Computed values

## Rb2GeI2Cl2 [I4/mmm, No. 139]
r2SCAN+rVV10 results
hole mass (in the ab plane): 0.18 m_e

## C8H16Cl2CuHg2N8 [P-1, No. 2]
r2SCAN+rVV10 results
field gradient Vzz (Cu): -3.67 ×10²¹ V/m²
field gradient's asymmetry (Cu): 0.41
quadrupole coupling size (Cu): 19.5 MHz
highest NQR line (Cu): 10.0 MHz
field gradient Vzz (Cl): -5.45 ×10²¹ V/m²
field gradient's asymmetry (Cl): 0.50

## NaBeBO3 [P-1]
DFT (r2SCAN) results
quadrupole coupling size (Be): 0.311 MHz
highest NQR line (Be): 0.179 MHz
field gradient Vzz (B): 2.82 ×10²¹ V/m²
field gradient's asymmetry (B): 0.21
quadrupole coupling size (B): 2.77 MHz
highest NQR line (B): 1.40 MHz

## SrSn3Te4 [Cmmm]
r2SCAN+rVV10 results
volume: 33 Å³ per atom

## CrZnN2 [Pna21, No. 33]
DFT (r2SCAN) results
elastic constant (C44): 66.1 GPa
elastic constant (C55): 60.7 GPa
elastic constant (C66): 72.6 GPa

## WF5 [C2/c]
r2SCAN+U+rVV10 shifted to the HSE06 gap results
refractive index at 589 nm (along c): 1.66
refractive index at 589 nm (along b): 1.73
refractive index at 589 nm (perpendicular to the bc plane): 1.80

## NbTaB2 [Amm2, No. 38]
DFT (r2SCAN) results
permittivity at 633 nm (ε1): -0.40
permittivity at 633 nm (ε2): 22

## Pd3S2 [R32]
DFT (r2SCAN) results
volume: 17 Å³ per atom